First-principles data

CoPd5Ge3 (space group Amm2) by DFT-r2SCAN → net spin moment 0.15 μB per atom
YZrIrO6 (space group P21/c) by DFT-r2SCAN → net spin moment 0.00 μB per atom
Co₈Ge (space group R-3) by DFT-r2SCAN → net spin moment 1.65 μB per atom
Co₃Rh₅ (space group P6₃/mmc) by DFT-r2SCAN → net spin moment 0.00 μB per atom